First-principles data

Within HSE06 with spin-orbit coupling, Ge₂TeS in P2₁/m is found to have an offset of the lowest direct bandgap above the fundamental bandgap (HSE06 hybrid functional with spin–orbit interaction) of 0.26 eV and a spin–orbit lowering of the HSE06 gap Eg of 0.02 eV. Within HSE06 with spin-orbit coupling, Hg₂GeF₆ in R3m is found to have an offset of the lowest direct bandgap above the fundamental bandgap (HSE06 hybrid functional with spin–orbit interaction) of 0.50 eV and a spin–orbit lowering of the HSE06 gap Eg of 0.03 eV. KCO₂N₅ in P2₁/c was studied in HSE06 with spin-orbit coupling, where its offset of the lowest direct bandgap above the fundamental bandgap (HSE06 hybrid functional with spin–orbit interaction) equals 0.04 eV and its spin–orbit lowering of the HSE06 gap Eg equals 0.00 eV. Within HSE06 with spin-orbit coupling, SiS in Pnma is found to have an offset of the lowest direct bandgap above the fundamental bandgap (HSE06 hybrid functional with spin–orbit interaction) of 1.03 eV and a spin–orbit lowering of the HSE06 gap Eg of 0.00 eV. AgCuInGaTe₄ in I4̄ was studied in HSE06 with spin-orbit coupling, where its offset of the lowest direct bandgap above the fundamental bandgap (HSE06 hybrid functional with spin–orbit interaction) equals 0.00 eV and its spin–orbit lowering of the HSE06 gap Eg equals 0.24 eV. chalcopyrite ZnSiAs₂ in I4̄2d was studied in HSE06 with spin-orbit coupling, where its offset of the lowest direct bandgap above the fundamental bandgap (HSE06 hybrid functional with spin–orbit interaction) equals 0.00 eV and its spin–orbit lowering of the HSE06 gap Eg equals 0.07 eV. In₆S₇ in P2₁/m was studied in HSE06 with spin-orbit coupling, where its offset of the lowest direct bandgap above the fundamental bandgap (HSE06 hybrid functional with spin–orbit interaction) equals 0.00 eV and its spin–orbit lowering of the HSE06 gap Eg equals 0.00 eV. Within HSE06 with spin-orbit coupling, As2TeS2 in R-3m is found to have an offset of the lowest direct bandgap above the fundamental bandgap (HSE06 hybrid functional with spin–orbit interaction) of 0.00 eV and a spin–orbit lowering of the HSE06 gap Eg of 0.09 eV. Ba(N₃)₂ in P2₁/m was studied in HSE06 with spin-orbit coupling, where its offset of the lowest direct bandgap above the fundamental bandgap (HSE06 hybrid functional with spin–orbit interaction) equals 0.00 eV and its spin–orbit lowering of the HSE06 gap Eg equals 0.00 eV. HgP₂ in P3̄m1 was studied in HSE06 with spin-orbit coupling, where its offset of the lowest direct bandgap above the fundamental bandgap (HSE06 hybrid functional with spin–orbit interaction) equals 0.44 eV and its spin–orbit lowering of the HSE06 gap Eg equals 0.10 eV. Within HSE06 with spin-orbit coupling, CuMg₂GaTe₄ in I4̄2m is found to have an offset of the lowest direct bandgap above the fundamental bandgap (HSE06 hybrid functional with spin–orbit interaction) of 0.03 eV and a spin–orbit lowering of the HSE06 gap Eg of 0.23 eV.